DFT results

We ran r²SCAN on tetragonal La3O4At in P4/mmm and found that its electron effective mass in the ab plane is 1.3 m0 and its electron effective mass along the c axis is 1.3 m0.
When La2MgTcO6 in C2/m is calculated with r²SCAN, the electron effective mass at 9° from the normal to the bc plane is 2.5 m0, the m_e* at 9° from c is 4.2 m0 and the effective mass of electrons along the crystallographic b axis is 4.2 m0.
We ran r²SCAN on monoclinic RuP3O9 in P2_1/c and found that its electron effective mass at 4° from the a axis is 4.2 m0 and its effective mass of electrons at an angle of 4° to the normal of the ab plane is 26 m0.
We ran r²SCAN on CaPtH3 in C2/c and found that its electron effective mass at 7° from the a axis is 1.0 m0 and its electron effective mass perpendicular to that direction is 0.35 m0.
We ran r²SCAN on monoclinic Li2MgPuS4 in P2/m and found that its effective mass of electrons at an angle of 10° to [10−1] is 8.7 m0 and its effective mass of electrons along the crystallographic b axis is 28 m0.
We ran r²SCAN+rVV10 on monoclinic C17H15NS in P2_1 and found that its effective mass of electrons at an angle of 24° to [101] is 8.9 m0, its effective mass of electrons along the crystallographic b axis is 16 m0 and its effective mass of electrons at an angle of 9° to [10−1] is 26 m0.
We ran r²SCAN+U on monoclinic NaBa3MoO6 in C2/c and found that its effective mass of electrons at an angle of 21° to the normal of the ab plane is 0.98 m0, its effective mass of electrons at an angle of 13° to [10−1] is 1.9 m0 and its effective mass of electrons along the crystallographic b axis is 3.8 m0.
When triclinic C18H22CuN4O8S2 in P-1 is calculated with r²SCAN+rVV10, the effective mass of electrons at an angle of 21° to [110] is 1.8 m0 and the effective mass of electrons at an angle of 2° to [1−10] is 2.7 m0.
When triclinic Na4PbO4 (sodium orthoplumbate) in P-1 is calculated with r²SCAN, the m_e* at 19° from c is 0.43 m0, the effective mass of electrons at an angle of 9° to [1−10] is 0.45 m0 and the effective mass of electrons at an angle of 17° to [11−1] is 0.48 m0.
When monoclinic C10H14FN5O5 in P2_1 is calculated with r²SCAN+rVV10, the electron effective mass along a is 8.2 m0 and the effective mass of electrons along the crystallographic b axis is 12 m0.
We ran r²SCAN on tetragonal YAgS2 in I4_1md and found that its electron effective mass in the ab plane is 0.34 m0 and its electron effective mass along the c axis is 0.23 m0.
We ran r²SCAN+U on BaV8O16 in P-1 and found that its electron effective mass at 3° from the a axis is 4.8 m0, its effective mass of electrons at an angle of 39° to the normal of the ab plane is 9.5 m0 and its m_e* at 40° from the (010) plane normal is 23 m0.